[r2SCAN ΔSCF on r2SCAN+rVV10 geometries] clean (110) surface of molybdenum, surface Mo atom (bonded to 10 Mo, and to N of the adsorbate; 0.1 Å above the adsorbate-free surface's top heavy atom; one of 2 alike) beside the adsorbed product of the step SiMe3* → SiMe2* + Me* (earlier: SiMe3(NMe2) dissociates at its bond to NMe2), coverage 0.89 per nm² (remark: its lab check passed, but had no case like this; the product may have lower forms): Mo 3d5/2 core-level binding energy relative to E_F (calibrated against one experimental peak) = 227.77 eV, ΔE_B(Mo 3d5/2) relative to the substrate line = -0.13 eV, initial-state Mo 3d5/2 chemical shift referenced to the substrate signal = -0.03 eV, core-hole screening contribution to the Mo 3d5/2 BE shift relative to the substrate signal = -0.10 eV